{"compound": "PMW (Pb2MgWO6)", "space_group": "Pa-3", "system": "(110) face", "method": "r2SCAN meta-GGA", "specific surface energy [J/m²]": 0.75}
{"compound": "B2Se4Zn", "space_group": "I-4", "method": "r2SCAN meta-GGA", "modulus of rigidity [GPa]": 45, "modulus of elasticity in tension [GPa]": 111}
{"compound": "C5Hf3Ta2", "space_group": "Immm", "method": "r2SCAN meta-GGA", "E_form [eV atom⁻¹]": -0.96}
{"compound": "CaPb4Se5", "space_group": "R-3m", "method": "AMSET without the carriers' screening of phonons (r2SCAN's bands fitted to HSE06's, with spin-orbit coupling)", "relative contribution of polar optical phonons to hole scattering in the pure crystal at 600 K [%]": 99, "thermoelectric power factor (PF) anisotropy ratio, best/worst axis, with hole doping optimized for the best axis (AMSET, T = 600 K)": 1.2, "maximum p-type power factor along the best axis at 600 K from AMSET [μW/(cm K²)]": 5.5, "AMSET electrical conductivity at 600 K for a hole concentration of 10¹⁹ cm⁻³ [S/cm]": 95, "μ_p from AMSET at 600 K and 10¹⁹ holes/cm³ [cm²/(V s)]": 59}
{"compound": "Br2Cu3SbTe2", "space_group": "Pmma", "method": "HSE06+D3", "net spin moment [μB per atom]": 0.00}
{"compound": "MgNiO12Sc6", "space_group": "R-3", "method": "r2SCAN meta-GGA", "theoretical minimum direct energy gap [eV]": 1.98}
{"compound": "hafnium molybdate (HfMo2O8)", "space_group": "R-3", "method": "r2SCAN+rVV10", "E_form [eV atom⁻¹]": -2.51}
{"compound": "CoNi", "space_group": "R-3m", "system": "(02-21) face", "method": "r2SCAN meta-GGA", "E_vac − E_F [eV]": 4.70}
{"compound": "HgTa3O7F3", "space_group": "Amm2", "method": "G0W0@r2SCAN", "G₀W₀ onset energy for fast impact ionization by hot electrons [eV]": 10.5, "one-shot GW band gap adopted for the impact-ionization rate calculation [eV]": 2.22, "electron lifetime τ(E_c + 15 eV) from G_0W_0 [fs]": 1.80}
{"compound": "terbium metaborate (TbB3O6)", "space_group": "Pbcn", "method": "HSE06 hybrid DFT", "remark": "4f levels left out", "theoretical band gap E_g [eV]": 7.22}
{"compound": "magnesium molybdate (MgMoO4)", "space_group": "P-1", "method": "r2SCAN meta-GGA", "net spin moment [μB per atom]": 0.00}
{"compound": "CoCuO2", "space_group": "P6_3/mmc", "method": "r2SCAN+U", "E_form [eV atom⁻¹]": -1.06}